Calculated properties

Q: What does optB88-vdW give for MgLaAgGa2 (I-4m2)?
A: The mean atomic volume is 22.1 Å3/atom.